First-principles data

According to r2SCAN, ordered Hf₀.₇₅Zr₀.₂₅O₂ (#121) (evaluated at temperature T = 300 K) has a median phonon MFP for thermal transport of 1.3 nm, a median group velocity of heat-carrying phonons of 3.5 km/s and a thermal-conductivity-weighted median phonon lifetime of 0.31 ps.